According to G0W0@ωB97X-D3(BJ)//ωB97X-D3(BJ), gaseous GaCl2(NMe2) (name: dichloro(dimethylamido)gallium) (remark: not checked against measurements) has a negative of the energy of occupied level 20 relative to vacuum, counted from the highest, degenerate levels grouped of 28.3 eV. At the G0W0@ωB97X-D3(BJ)//ωB97X-D3(BJ) level, gaseous InCl2(NMe2) (name: dichloro(dimethylamido)indium) (remark: not checked against measurements) shows a negative of the energy of occupied level 20 relative to vacuum, counted from the highest, degenerate levels grouped of 28.0 eV. At the G0W0@ωB97X-D3(BJ)//ωB97X-D3(BJ) level, gaseous GaBr3(OMe2) (name: tribromo(dimethyl ether)gallium) (remark: not checked against measurements) shows a negative of the energy of occupied level 20 relative to vacuum, counted from the highest, degenerate levels grouped of 33.9 eV. At the G0W0@ωB97X-D3(BJ)//ωB97X-D3(BJ) level, gaseous MgCl(NiPr2) (name: chloro(diisopropylamido)magnesium) (remark: not checked against measurements) shows a negative of the energy of occupied level 20 relative to vacuum, counted from the highest, degenerate levels grouped of 27.2 eV.